Simulation summary

compound; symmetry; method; remark; result
TiMoRu; P4/nmm; DFT-PBEsol; without LO-TO splitting; maximum zone-center phonon frequency (no LO-TO splitting) 302 cm-1
BeTe; Fm-3m; HSE12; -; "D(E) averaged from about 0.2 eV below to about 0.2 eV above EF 0.184 states/eV per atom; average band velocity magnitude at EF 7.060 10⁵ m/s"